Computed values

Formula	Space group	Case	Theory	Remark	Result
SnNS	P21/c, #14	hole transport	HSE06+SOC	-	highest power factor over relaxation time (300 K) 25 ×10¹⁰ W/(m K² s); highest power factor over relaxation time (600 K) 47 ×10¹⁰ W/(m K² s); highest power factor over relaxation time (900 K) 66 ×10¹⁰ W/(m K² s)
β-mercuric iodate	-	conduction electrons	r2SCAN+SOC	-	highest power factor over relaxation time (300 K) 6.4 ×10¹⁰ W/(m K² s); highest power factor over relaxation time (600 K) 13 ×10¹⁰ W/(m K² s); highest power factor over relaxation time (900 K) 18 ×10¹⁰ W/(m K² s)
Al2SiS	I-42d	electrons	r2SCAN+SOC	-	highest power factor over relaxation time (with a coefficient of at least 100 microvolt per K, 300 K) 4.8 ×10¹⁰ W/(m K² s); highest power factor over relaxation time (with a coefficient of at least 100 microvolt per K, 600 K) 18 ×10¹⁰ W/(m K² s)
calcium thorium bromide (CaThBr6)	Pmma, #51	conduction electrons	HSE06+SOC	-	highest power factor over relaxation time (300 K) 4.4 ×10¹⁰ W/(m K² s); highest power factor over relaxation time (600 K) 6.9 ×10¹⁰ W/(m K² s); highest power factor over relaxation time (900 K) 8.0 ×10¹⁰ W/(m K² s)
LiLa4CuO8	Cmmm	electrons	r2SCAN+SOC	The undoped crystal's own electrons and holes change the coefficient by 10 μV/K or more up to 10¹⁸ per cm³ at 900 K, and the second set's often at heavier doping and lower temperature too. Those values hang on the gap, and on giving electrons and holes the same relaxation time. r2SCAN usually makes a gap too narrow. HSE06 gives these bands a gap of 2.64 eV	highest power factor over relaxation time (300 K) 9.3 ×10¹⁰ W/(m K² s); highest power factor over relaxation time (600 K) 18 ×10¹⁰ W/(m K² s); highest power factor over relaxation time (900 K) 24 ×10¹⁰ W/(m K² s)
ytterbium cadmium antimonide (Yb2CdSb2)	Cmc21, #36	conduction electrons	HSE06+SOC	-	highest power factor over relaxation time (300 K) 1.7 ×10¹⁰ W/(m K² s); highest power factor over relaxation time (600 K) 5.7 ×10¹⁰ W/(m K² s); highest power factor over relaxation time (900 K) 10 ×10¹⁰ W/(m K² s)
mercury cadmium oxide (HgCdO2)	R-3m, #166	hole transport	HSE06+SOC	-	highest power factor over relaxation time (300 K) 51 ×10¹⁰ W/(m K² s); highest power factor over relaxation time (600 K) 97 ×10¹⁰ W/(m K² s); highest power factor over relaxation time (900 K) 130 ×10¹⁰ W/(m K² s)
In2GeS4	Pnma, #62	conduction electrons	r2SCAN+SOC	The undoped crystal's own electrons and holes change the coefficient by 10 μV/K or more up to 10¹⁸ per cm³ at 900 K, and the second set's often at heavier doping and lower temperature too. Those values hang on the gap, and on giving electrons and holes the same relaxation time. r2SCAN usually makes a gap too narrow. HSE06 gives these bands a gap of 1.30 eV	highest power factor over relaxation time (with a coefficient of at least 100 microvolt per K, 300 K) 2.3 ×10¹⁰ W/(m K² s); highest power factor over relaxation time (with a coefficient of at least 100 microvolt per K, 600 K) 6.2 ×10¹⁰ W/(m K² s); highest power factor over relaxation time (with a coefficient of at least 100 microvolt per K, 900 K) 13 ×10¹⁰ W/(m K² s)